Simulation summary

Task: estimate the r²SCAN result for CsPuSnF₆ (P1, triclinic).
Answer: magnetization M 0.56 μB/atom

Q: What does r2SCAN+rVV10 give for La3CoTe (P63/m)?
A: The magnetization M is 0.56 μB/atom.

Task: estimate the r²SCAN result for Ni4AuGa (C2/m).
Answer: magnetization M 0.25 μB/atom

Task: estimate the r2SCAN+U result for NiFeF₄ (Pnc2, orthorhombic).
Answer: magnetization M 0.00 μB/atom

Q: What does r²SCAN give for Li₂MnScS₄ (P2/m, monoclinic)?
A: The magnetization M is 0.50 μB/atom.

Q: What does r2SCAN+rVV10 give for K4Y3PuSe8 (R-3m)?
A: The magnetization M is 0.31 μB/atom.

Q: What does r²SCAN give for ZrNiRh₂ (P4/mmm, tetragonal)?
A: The magnetization M is 0.25 μB/atom.

Task: estimate the r²SCAN result for CeAuSn (P6₃mc, hexagonal).
Answer: magnetization M 0.00 μB/atom

Task: estimate the r2SCAN+rVV10 result for Cu2Br13 (P-1).
Answer: magnetization M 0.00 μB/atom

Task: estimate the r²SCAN result for Sc₆MnPd₅ (Immm, orthorhombic).
Answer: magnetization M 0.00 μB/atom

Task: estimate the r²SCAN result for Ba₂CeAg₅S₆ (C2/m, monoclinic).
Answer: magnetization M 0.07 μB/atom

Q: What does r²SCAN give for NbNi₄Pd (F-43m, cubic)?
A: The magnetization M is 0.14 μB/atom.

Q: What does r²SCAN give for antiperovskite Ce₃AlC?
A: The magnetization M is 0.49 μB/atom.

Q: What does r2SCAN+U give for NiMn(PO₄)₂ (P2₁/m, monoclinic)?
A: The magnetization M is 0.00 μB/atom.

Q: What does r2SCAN+U give for Ac₄CuO₇ (C2/m, monoclinic)?
A: The magnetization M is 0.00 μB/atom.

Q: What does r2SCAN+rVV10 give for KNaPuBr₆ (P-31c, trigonal)?
A: The magnetization M is 0.44 μB/atom.

Q: What does r2SCAN+rVV10 give for Na₂MnGeSe₄ (I-4, tetragonal)?
A: The magnetization M is 0.00 μB/atom.

Task: estimate the r²SCAN result for manganoquadratite (AgMnAsS₃).
Answer: magnetization M 0.00 μB/atom

Q: What does r2SCAN+U give for Cd2FePuO6 (R-3)?
A: The magnetization M is 0.80 μB/atom.

Q: What does r2SCAN+rVV10 give for Sr₆PtSb₂ (P-62m, hexagonal)?
A: The magnetization M is 0.09 μB/atom.

Task: estimate the r²SCAN result for Ti₃MnRu₂Al₃ (P-62m, hexagonal).
Answer: magnetization M 0.00 μB/atom

Q: What does r²SCAN give for orthorhombic MnNiSi?
A: The magnetization M is 1.02 μB/atom.
In experiments on it, the saturation moment per atom is 0.837 μB (orthorhombic Co2P type, powder, Faraday method).

Q: What does r²SCAN give for V₅FeRu₂ (I4/mmm, tetragonal)?
A: The magnetization M is 0.14 μB/atom.

Q: What does r²SCAN give for Zr₃V₄Fe₂ (P-1, triclinic)?
A: The magnetization M is 0.03 μB/atom.